Boltzmann equation in r2SCAN+rVV10 gives orthorhombic barium copper telluride (BaCu2Te2) [Pnma] a proportion of κ_lat due to interband phonon tunnelling at 300 K (r2SCAN with vdW interactions) of 38.65 %, a highest-to-lowest directional ratio of lattice thermal conductivity κl at 300 K obtained by solving the BTE with r2SCAN force constants of 1.56, a minimum principal component of κph(300 K) from the BTE at the r²SCAN level of 0.39 W/(m·K), an average frequency-normalised phonon broadening at 300 K from r2SCAN including dispersion interactions of 7.8 % and a directionally averaged lattice thermal conductivity κL at 300 K from the r2SCAN phonon BTE of 0.50 W/(m·K). In the lab, it shows a thermal conductivity of 2.3 W/(m K) (300 K, as-prepared, degenerate semiconductor, probably Cu-deficient).
Boltzmann equation in r2SCAN+rVV10 predicts that matlockite-type BiOCl has a proportion of κ_lat due to interband phonon tunnelling at 300 K (r2SCAN with vdW interactions) of 3.51 %, a r2SCAN+rVV10 anisotropy ratio (max/min) of the lattice thermal conductivity at 300 K of 3.76, a κ_lat along the lowest-conductivity axis (T = 300 K, r2SCAN+rVV10) of 1.41 W/(m·K), an average frequency-normalised phonon broadening at 300 K from r2SCAN including dispersion interactions of 2.96 % and a mean phonon thermal conductivity κph at 300 K from r2SCAN (van der Waals interactions included for layered and chain compounds) of 4.00 W/(m·K).
Boltzmann equation in r2SCAN+rVV10 predicts that cubic ordered Hg0.75Zn0.25S [P-43m] has a proportion of κ_lat due to interband phonon tunnelling at 300 K (r2SCAN with vdW interactions) of 28.53 %, a highest-to-lowest directional ratio of lattice thermal conductivity κl at 300 K obtained by solving the BTE with r2SCAN force constants of 1.00, a minimum principal component of κph(300 K) from the BTE at the r²SCAN level of 0.56 W/(m·K), an average frequency-normalised phonon broadening at 300 K from r2SCAN including dispersion interactions of 6.9 % and a directionally averaged lattice thermal conductivity κL at 300 K from the r2SCAN phonon BTE of 0.56 W/(m·K).
Boltzmann equation in r2SCAN+rVV10 gives BiScO4 [P2/c] a proportion of κ_lat due to interband phonon tunnelling at 300 K (r2SCAN with vdW interactions) of 2.48 %, a highest-to-lowest directional ratio of lattice thermal conductivity κl at 300 K obtained by solving the BTE with r2SCAN force constants of 1.23, a minimum principal component of κph(300 K) from the BTE at the r²SCAN level of 10.23 W/(m·K), an average frequency-normalised phonon broadening at 300 K from r2SCAN including dispersion interactions of 1.2 % and a directionally averaged lattice thermal conductivity κL at 300 K from the r2SCAN phonon BTE of 11.55 W/(m·K).
Boltzmann equation in r2SCAN+rVV10 gives rhombohedral ordered Ga0.5Al0.5Sb [R3m] a proportion of κ_lat due to interband phonon tunnelling at 300 K (r2SCAN with vdW interactions) of 0.13 %, a highest-to-lowest directional ratio of lattice thermal conductivity κl at 300 K obtained by solving the BTE with r2SCAN force constants of 1.08, a minimum principal component of κph(300 K) from the BTE at the r²SCAN level of 38.12 W/(m·K), an average frequency-normalised phonon broadening at 300 K from r2SCAN including dispersion interactions of 0.4 % and a directionally averaged lattice thermal conductivity κL at 300 K from the r2SCAN phonon BTE of 40.16 W/(m·K).
Boltzmann equation in r2SCAN+rVV10 gives hexagonal Ba3SbBO3 [P63/mmc] a proportion of κ_lat due to interband phonon tunnelling at 300 K (r2SCAN with vdW interactions) of 6.09 %, a highest-to-lowest directional ratio of lattice thermal conductivity κl at 300 K obtained by solving the BTE with r2SCAN force constants of 1.15, a minimum principal component of κph(300 K) from the BTE at the r²SCAN level of 1.89 W/(m·K), an average frequency-normalised phonon broadening at 300 K from r2SCAN including dispersion interactions of 3.0 % and a directionally averaged lattice thermal conductivity κL at 300 K from the r2SCAN phonon BTE of 2.07 W/(m·K).
Boltzmann equation in r2SCAN+rVV10 gives monoclinic aluminum telluride (Al2Te3) [Cc] a proportion of κ_lat due to interband phonon tunnelling at 300 K (r2SCAN with vdW interactions) of 1.72 %, a highest-to-lowest directional ratio of lattice thermal conductivity κl at 300 K obtained by solving the BTE with r2SCAN force constants of 1.55, a minimum principal component of κph(300 K) from the BTE at the r²SCAN level of 2.67 W/(m·K), an average frequency-normalised phonon broadening at 300 K from r2SCAN including dispersion interactions of 0.9 % and a directionally averaged lattice thermal conductivity κL at 300 K from the r2SCAN phonon BTE of 3.22 W/(m·K).
Boltzmann equation in r2SCAN+rVV10 predicts that orthorhombic barium thorium sulfide (Ba3ThS7) [Imm2] has a proportion of κ_lat due to interband phonon tunnelling at 300 K (r2SCAN with vdW interactions) of 4.12 %, a highest-to-lowest directional ratio of lattice thermal conductivity κl at 300 K obtained by solving the BTE with r2SCAN force constants of 1.51, a minimum principal component of κph(300 K) from the BTE at the r²SCAN level of 2.18 W/(m·K), an average frequency-normalised phonon broadening at 300 K from r2SCAN including dispersion interactions of 1.9 % and a directionally averaged lattice thermal conductivity κL at 300 K from the r2SCAN phonon BTE of 2.79 W/(m·K).
Boltzmann equation in r2SCAN+rVV10 predicts that Cu2CdGeTe3Se [Cm] has a proportion of κ_lat due to interband phonon tunnelling at 300 K (r2SCAN with vdW interactions) of 2.00 %, a highest-to-lowest directional ratio of lattice thermal conductivity κl at 300 K obtained by solving the BTE with r2SCAN force constants of 1.22, a minimum principal component of κph(300 K) from the BTE at the r²SCAN level of 3.71 W/(m·K), an average frequency-normalised phonon broadening at 300 K from r2SCAN including dispersion interactions of 2.2 % and a directionally averaged lattice thermal conductivity κL at 300 K from the r2SCAN phonon BTE of 4.16 W/(m·K).
Boltzmann equation in r2SCAN+rVV10 predicts that AgGa2AsTe2 [I-4m2] has a proportion of κ_lat due to interband phonon tunnelling at 300 K (r2SCAN with vdW interactions) of 3.26 %, a highest-to-lowest directional ratio of lattice thermal conductivity κl at 300 K obtained by solving the BTE with r2SCAN force constants of 2.58, a minimum principal component of κph(300 K) from the BTE at the r²SCAN level of 1.18 W/(m·K), an average frequency-normalised phonon broadening at 300 K from r2SCAN including dispersion interactions of 2.6 % and a directionally averaged lattice thermal conductivity κL at 300 K from the r2SCAN phonon BTE of 2.43 W/(m·K).
Boltzmann equation in r2SCAN+rVV10 gives orthorhombic barium cadmium telluride (Ba2CdTe3) [Pnma] a proportion of κ_lat due to interband phonon tunnelling at 300 K (r2SCAN with vdW interactions) of 13.86 %, a highest-to-lowest directional ratio of lattice thermal conductivity κl at 300 K obtained by solving the BTE with r2SCAN force constants of 1.70, a minimum principal component of κph(300 K) from the BTE at the r²SCAN level of 0.80 W/(m·K), an average frequency-normalised phonon broadening at 300 K from r2SCAN including dispersion interactions of 2.1 % and a directionally averaged lattice thermal conductivity κL at 300 K from the r2SCAN phonon BTE of 1.04 W/(m·K).
Boltzmann equation in r2SCAN+rVV10 gives Zn4TeSe3 [R3m] a proportion of κ_lat due to interband phonon tunnelling at 300 K (r2SCAN with vdW interactions) of 1.60 %, a highest-to-lowest directional ratio of lattice thermal conductivity κl at 300 K obtained by solving the BTE with r2SCAN force constants of 1.28, a minimum principal component of κph(300 K) from the BTE at the r²SCAN level of 10.22 W/(m·K), an average frequency-normalised phonon broadening at 300 K from r2SCAN including dispersion interactions of 1.0 % and a directionally averaged lattice thermal conductivity κL at 300 K from the r2SCAN phonon BTE of 12.13 W/(m·K).